First-principles data

1. oxygen vacancy with incorporated sulfur near the interface between amorphous HfO₂ and the amorphous InGaZnO₄ beneath it, 0.0 Å deep in a-HfO₂, measured from interface 1: TASK (remark: one site in one model; a metastable level in HSE06; includes a wider rearrangement of the stack; the same calculation in HSE06 missed its lab check) transition level above valence band of amorphous InGaZnO4 (+1/0) 1.02 eV
2. N on O's site with added H near the interface of amorphous SiO₂ on amorphous InGaZnO₄ (model 2), 1.5 Å deep in a-InGaZnO₄, measured from interface 1: HISS (remark: one site in one model; a metastable level in HSE06; the passivant doesn't stay bonded at the defect; a nearby site is lower; a lower state of another sort isn't counted; includes a wider rearrangement of the stack; an unsure charge correction; its depth differs with its charge; the same calculation in HSE06 missed its lab check) transition level above valence band of amorphous InGaZnO4 (+5/+4) 2.51 eV
3. N on O's site with added H near the interface of amorphous Al2O3 on amorphous InGaZnO4, 6.6 Å into the amorphous InGaZnO4 from interface 2: r²SCAN (remark: one site in one model; the glass itself may hold the carrier; the passivant doesn't stay bonded at the defect; includes a wider rearrangement of the stack; an unsure charge correction; its depth differs with its charge; the same calculation in HSE06 missed its lab check) transition level above valence band of amorphous InGaZnO4 (+6/0) 1.02 eV